First-principles data

LDA+U gives CrAg2S2F [P-3m1, trigonal] (spins tetrahedral) a largest spin moment on one atom of 2.942 μB and an energy relative to the parallel start of 50.93 meV per Cr atom.

HSE12s predicts that beta-uranium(V,VI) oxide has a largest spin moment on one atom of 0.876 μB.

DFT (PBEsol) gives AgCr2Se4 [Fd-3m, cubic] (spins parallel) a largest spin moment on one atom of 2.802 μB, a density of states within about 0.4 eV of the Fermi level of 0.409 states/eV per atom and a spin polarisation near the Fermi level of 62.79 %.

HSE06 hybrid DFT predicts that VNb3As4Te4 [C2, monoclinic] (at 4 GPa) has a largest spin moment on one atom of 2.187 μB.

HSE06 hybrid DFT gives WMoBaO6 [P-31m, trigonal] a largest spin moment on one atom of 1.217 μB.

r2SCAN meta-GGA predicts that HgMn3S4 [Pmm2, orthorhombic] (remark: not the ground state) has a largest spin moment on one atom of 4.458 μB.

r2SCAN+rVV10 gives MoV2Se6 [P-6m2, hexagonal] (+2% uniaxial strain along [11-20], other dimensions held) a largest spin moment on one atom of 1.143 μB, an energy relative to the unstrained cell of 3.761 meV/atom and a uniaxial stress, positive in tension of 2.845 GPa.

HISS predicts that Fe7Si2O12 [C2/c, monoclinic] has a largest spin moment on one atom of 4.084 μB.

HLE16 predicts that BaPbMnO4 [I4mm] has a largest spin moment on one atom of 3.382 μB.

r2SCAN meta-GGA predicts that HgFeC4N4S4 [I-4] has a largest spin moment on one atom of 3.538 μB.

HSE06 hybrid DFT predicts that Mn3SnSTe3 [P3m1, trigonal] has a largest spin moment on one atom of 4.539 μB.

HSE06 hybrid DFT gives Nb2FePb3O9 [P-3m1, trigonal] a largest spin moment on one atom of 3.628 μB.